Computed values

Task: estimate the r2SCAN meta-GGA result for a neutral Ga interstitial in Ga5P4Sb (space group Cm) (30-atom cell, from the pure elements).
Answer: formation energy 3.63 eV

Q: What does HSE06 hybrid DFT give for a (101) slab of Ti₃Mo₂Zn (space group No. 123) (d_slab = 6.0 Å)?
A: The workfunction is 3.35 eV.

Task: estimate the HSE06+D3(BJ) result for an atomically thin sheet of Ga₃SeS₂ (space group No. 8) (2-layer).
Answer: conduction-band effective mass 0.20 m_0

Q: What does PBEsol+DMFT give for a Ru substitutional on Fe (site 1 of 5) in Mn₂Fe₉Co (space group No. 187) (dopant: Ru, 11.1%) (remark: not the ground state)?
A: The largest long-lived d-shell local moment in the paramagnetic state is 3.125 Bohr magnetons and the maximum instantaneous local moment of a d shell is 3.417 Bohr magnetons.